Calculated properties

| Formula | Space group | System | Theory | Lowest zone-centre optic mode frequency (negative when imaginary) [cm-1] |
|---|---|---|---|---|
| rhombohedral Cd$_{5}$SeTe$_{4}$ | R3m | -3% biaxial strain in the (0001) plane, other dimensions held | HSE | 20.23 |